{"compound": "oxygen vacancy in a stack of a-Ta2O5 between two TiN(001) electrodes", "system": "interface 1, a-Ta2O5 side, 7.4 Å from the electrode's surface plane, site bonded to 2 Ta, 8.6×10¹³ /cm²", "method": "DFT-HSE06", "remark": "one site in one model; far spins add noise; not checked against measurements", "E^f at E_F of the metal electrode, vs. O2 molecules [eV]": 5.92, "gettering energy of this site's O into the electrode on an inner N site, the N moving towards the interface or into it (negative if exothermic) [eV]": 6.80, "oxygen scavenging energy of this site, with the O filling an existing N vacancy of the electrode (negative = favorable) [eV]": 1.75, "segregation energy of this site's O to the nearer interface (negative = segregation favored) [eV]": 2.63}
{"compound": "amorphous InGaZnO4", "system": "Ga atom (bonded to 5 O; 2.51 Å from the defect) at an O vacancy holding two H (charge +2; as one H on metal and a hydroxyl; the missing O was bonded to 2 In and 1 Zn; nearest metals In at 2.0 Å, In at 2.3 Å, Zn at 2.7 Å, Ga at 3.4 Å and Ga at 3.6 Å)", "method": "HSE06 on r2SCAN geometries", "remark": "such values missed their lab check; a learned potential made the glass; the structure isn't a minimum in HSE06", "gallium-71 quadrupolar coupling C_Q [MHz]": 9.0}
{"compound": "alpha-quartz O2Si", "space_group": "#154", "system": "substitutional Y impurity at the Si site (Y_Si), charge 0, spin 1/2, about C1 symmetry, nucleus: Si with 4 O at 1.60 to 1.61 Å, 3.53 Å from the atom with the most spin", "method": "DFT-HSE06", "remark": "the isotropic part lacks core polarization", "isotropic hyperfine constant a(²⁹Si) [MHz]": 1.70, "²⁹Si dipolar hyperfine coupling T (A∥ = a_iso + 2T) [MHz]": -0.42}
{"compound": "one adsorbed Ru atom at a B-type step (triangular, {111}-like step face) on Ru(0001)", "method": "transition-state theory on RPBE with PBEsol's prefactor", "remark": "the same calculation in r2SCAN+rVV10 missed its lab check on barriers; functionals disagree on its spin", "on-terrace surface-diffusion hopping rate per path at 25 °C [s⁻¹]": 830, "on-terrace surface-diffusion hopping rate per path at 100 °C [s⁻¹]": 71000, "on-terrace surface-diffusion hopping rate per path at 250 °C [s⁻¹]": 1.1e+07, "on-terrace surface-diffusion hopping rate per path at 400 °C [s⁻¹]": 1.9e+08}
{"compound": "Si", "system": "Ir interstitial (Ir_i), total spin moment of 1 μB in the 0 charge state and 0 μB in the -1 charge state", "method": "DFT-HSE06", "acceptor ionization energy (0/-1) [eV]": 0.63, "(0/-1) thermodynamic transition level below the conduction band edge [eV]": 0.51}
{"compound": "a-Si3N4 surface bearing 4.3 NH2 groups and 4.3 NH groups per nm²", "system": "reaction [C2H3O2]* + Mo(NMe2)4 → NMe2* + [C2H3O2]Mo(NMe2)3 (Mo(NMe2)4 = tetrakis(dimethylamido)molybdenum) at a full inhibitor layer of acetic acid (bound by AcOH + NH2* → C2H3O2* + NH3; 4.3 per nm²), in-plane cell area 1.16 nm², pressure of the gas 10 Pa", "method": "transition-state theory on HSE06-D3(BJ)//r2SCAN+rVV10", "remark": "not checked against measurements; its edge-sharing tetrahedra may be unusually reactive; one patch of a glass that a learned potential made; the slab has a lower form; with estimated vibrations", "log10(k/s⁻¹) from the adsorbed state at 250 °C": -19.0}
{"compound": "GePtSr", "space_group": "#198", "system": "structure optimized with r2SCAN", "method": "PBEsol + Boltzmann transport with a constant relaxation time", "remark": "the same calculation in r2SCAN missed its lab check on Hall coefficients for a constant mean free path", "ordinary low-field Hall coefficient R_H at 295 K (negative for electrons) [×10⁻¹⁰ m³/C]": 11.9}
{"compound": "a Si dangling bond (backed by two Si and one O) near the interface of Al2O3 on Si(001)", "system": "0.6 Å into the Si from interface 1, the upper (001) face of Si against Al2O3, total charge 0, reaction: Si• + HF → Si-F + H", "method": "LC-ωPBE", "remark": "one path at one site in one model; a route with other bond changes is lower; the released atom ends up bonded, not free; not checked against measurements", "E_TS − E_IS [eV]": 1.87, "reverse barrier [eV]": 2.12}
{"compound": "alpha-GeSe", "space_group": "Pnma", "system": "Sn on Ge's site, in the growth that favours it most, with chemical potentials relative to the elements of -0.51 eV for Sn and 0 eV for Ge", "method": "r2SCAN+rVV10 with HSE06 band edges", "remark": "not checked against measurements", "defect formation energy at the valence band maximum (q = 0) [eV]": 0.03, "formation energy for E_F in the middle of the band gap [eV]": 0.03}
{"compound": "bare Pt(111)", "system": "one impact of a neutral 6.8 eV Xe atom, incident at 30° from the normal, on a line that passes 1.76 Å from Pt at the top and 1.02 Å from Pt at the top, slab at 0 K, depths below the host's highest atom, negative above it", "method": "r2SCAN molecular dynamics", "remark": "one trajectory, not a mean", "projectile depth after 1.3 fs [Å]": -4.41, "projectile depth after 24 fs [Å]": -3.78, "projectile depth after 44.4 fs [Å]": -3.21, "projectile depth after 64.9 fs [Å]": -2.65, "projectile depth after 86.5 fs [Å]": -2.11, "projectile depth after 96.5 fs [Å]": -1.92}
{"compound": "OH-terminated amorphous Al2O3 (7.2 OH nm⁻²)", "system": "1,3-dimethylimidazol-2-ylidene adsorbed, in-plane cell area 1.11 nm², pressure of the gas 10 Pa", "method": "transition-state theory on HSE06-D3(BJ)//r2SCAN+rVV10", "remark": "not checked against measurements; one patch of a glass that a learned potential made; the slab has a lower form", "base-10 logarithm of the equilibrium fractional coverage of the intact adsorbate at 250 °C, without reactions": 0.0}
{"compound": "SiCl3CH2CHCH2* → CH2CHCH2* + SiCl3* over the Si-terminated (011) facet of PtSi (b < a < c)", "method": "harmonic transition-state theory on optB88-vdW//rev-vdW-DF2", "remark": "the same calculation in rev-vdW-DF2 missed its lab check on barriers; a lower path, on which other bonds change too, may exist", "base-10 logarithm of the forward reaction rate constant in s⁻¹ at 200 °C": -2.2, "base-10 logarithm of the forward reaction rate constant in s⁻¹ at 300 °C": 0.6, "base-10 logarithm of the forward reaction rate constant in s⁻¹ at 400 °C": 2.5, "common logarithm of the rate constant of the back reaction in s⁻¹ per site, at 300 °C and unit coverages": -3.0, "log10 of the reactive sticking coefficient at 300 °C": -3.2}
{"compound": "loss of CF2⁺ from gaseous CHF2CF2⁺ to leave neutral CHF2", "system": "parent molecule: 1,1,2,2-tetrafluoroethyl radical", "method": "ωB97M-V//ωB97X-D3(BJ)", "remark": "not checked against measurements", "dissociation energy D_0 [eV]": 4.87}
{"compound": "OH-terminated amorphous HfO2 (6.7 OH nm⁻²)", "system": "reaction O-[C6H11]* + Hf(NMe2)4 → O-Hf(NMe2)3* + [C6H11]NMe2 (Hf(NMe2)4 = tetrakis(dimethylamido)hafnium) at a full inhibitor layer of 3-hexyne (bound by hexyne + H* → C6H11*; 2.5 per nm²), surface cell area 1.19 nm²", "method": "optB88-vdW//r2SCAN+rVV10", "remark": "not checked against measurements; one patch of a glass that a learned potential made", "ΔE_rxn (separated reactants → adsorbed products) [eV]": -0.88}
{"compound": "a Si dangling bond (backed by three C) near the interface of SiO2 on the polar faces of 4H-SiC", "system": "0.8 Å into the 4H-SiC from interface 1, the Si face, (0001), of 4H-SiC against SiO2, total charge -1, reaction: Si-H + H in a bond of the channel → bare Si + H2", "method": "DFT-r2SCAN", "remark": "one path at one site in one model; the bonds that change differ from those named; an end point may not be fully relaxed; more than one step, with one saddle converged; the path dips below its end; the same calculation in HSE06 missed its lab check", "reverse barrier [eV]": 0.98}
{"compound": "amorphous InZnO_x (In/Zn = 1/3)", "system": "O atom (bonded to 1 In and 3 Zn; 2.88 Å from the defect) at interstitial H (charge -1; as H on metal; nearest metals Zn at 1.6 Å, Zn at 1.7 Å, Zn at 2.6 Å, Zn at 2.6 Å and Zn at 2.8 Å)", "method": "DFT-r2SCAN", "remark": "such values missed their lab check; a learned potential made the glass; usually not the lowest form at this charge; includes a lasting rearrangement of the glass", "¹⁷O QCC (C_Q) [MHz]": 1.33, "EFG tensor asymmetry": 0.83}
{"compound": "the gas-phase reaction GeCl2(NH2)2 → GeCl(NH2)2 + Cl", "method": "a collision-limit estimate on ωB97M(2)//PBE0-D3(BJ)", "remark": "not checked against measurements", "upper limit of log10 k∞ (k∞ in s⁻¹) at 200 °C": -27.2, "upper limit of log10 k∞ (k∞ in s⁻¹) at 300 °C": -19.4, "upper limit of log10 k∞ (k∞ in s⁻¹) at 400 °C": -14.0}
{"compound": "Cu", "space_group": "#225", "system": "substitutional Si atom (Si_Cu), periodic simulation cell of 108 sites", "method": "DFT-r2SCAN", "Bader charge on Si [e]": 0.11, "minimum Si-Cu distance [Å]": 2.52, "off-centre shift of silicon relative to its lattice site [Å]": 0.00, "number of atoms in the first coordination shell around Si": 12, "relaxation volume ΔV_rel [Å^3]": 0.7, "hydrostatic component of the elastic dipole, Tr(P)/3 [eV]": 0.8}
{"compound": "AlN", "space_group": "P63mc", "system": "ordered alloy with Y on 1 of 4 Al sites, wurtzite structure, neutral Al3YN4 cell of symmetry P3m1, Y fills whole (0001) planes, in tension along [0001], other stresses relaxed", "method": "DFT-r2SCAN", "lateral strain ε_lat normal to the plane containing the load axis and [2-1-10] at 1% longitudinal tensile strain [%]": -0.3, "lateral strain ε_lat normal to the plane containing the load axis and [2-1-10] at 2.5% longitudinal tensile strain [%]": -0.6, "lateral strain ε_lat normal to the plane containing the load axis and [2-1-10] at 5% longitudinal tensile strain [%]": -1.1, "lateral strain ε_lat normal to the plane containing the load axis and [2-1-10] at 7.5% longitudinal tensile strain [%]": -1.4, "lateral strain ε_lat normal to the plane containing the load axis and [2-1-10] at 10% longitudinal tensile strain [%]": -1.7, "lateral strain ε_lat normal to the plane containing the load axis and [2-1-10] at 12.5% longitudinal tensile strain [%]": -1.9}
{"compound": "amorphous oxide with a metal composition of In:Ga:Zn = 3:1:2", "system": "O atom (bonded to 3 In and 1 Ga; 3.94 Å from the defect) at an O vacancy (charge +2; the missing O was bonded to 3 In and 1 Zn; nearest metals Zn at 1.9 Å, In at 1.9 Å, In at 2.6 Å, In at 2.9 Å and In at 3.0 Å)", "method": "HSE06 on r2SCAN geometries", "remark": "such values missed their lab check; a learned potential made the glass; the sign means little, as η is near 1", "¹⁷O QCC (C_Q) [MHz]": 2.46}
{"compound": "zinc blende AlN with Li on 16.7% of the cation sites and V on 16.7% of the cation sites", "system": "stress-free, one quasi-random Al32Li8V8N48 cell", "method": "r2SCAN+rVV10", "remark": "an electronic state is unsure", "effective coordination number around Al": 3.8, "mean interatomic distance from Al to its bonded neighbors [Å]": 1.881, "effective coordination number around V": 3.8, "mean interatomic distance from V to its bonded neighbors [Å]": 1.809, "effective coordination number around Li": 3.7, "mean interatomic distance from Li to its bonded neighbors [Å]": 2.014}
{"compound": "OsZr", "space_group": "#221", "system": "structure optimized with r2SCAN", "method": "LAK + Boltzmann transport with a constant mean free path", "remark": "the same calculation in r2SCAN missed its lab check", "ordinary low-field Hall coefficient R_H at 295 K (negative for electrons) [×10⁻¹⁰ m³/C]": 4.03}
{"compound": "layer of adsorbed SiCl on silicon-terminated TiSi2 (111) with the C54 structure (Strukturbericht)", "system": "supercell area of 1.36 nm²", "method": "RPBE//rev-vdW-DF2", "remark": "not checked against measurements; the surface itself rearranges", "average formation energy per adsorbate at a coverage of 2.9 nm⁻², relative to gas-phase SiH4, HCl and H2 [eV]": -0.74, "average formation energy per adsorbate at a coverage of 4.4 nm⁻², relative to gas-phase SiH4, HCl and H2 [eV]": -0.70, "average formation energy per adsorbate at a coverage of 8.8 nm⁻², relative to gas-phase SiH4, HCl and H2 [eV]": -0.49, "average formation energy per adsorbate at a coverage of 10.3 nm⁻², relative to gas-phase SiH4, HCl and H2 [eV]": -0.30}
{"compound": "CH3O* dissociation to HCHO* + H* at the (211) surface of iridium", "method": "rev-vdW-DF2", "C-H bond length in the transition state (breaking bond) [Å]": 1.51, "absolute value of the transition-state imaginary frequency, frozen slab [cm-1]": 695, "net Bader charge of the adsorbate at the transition state [e]": -0.31, "ZPE correction to the forward barrier [eV]": -0.15}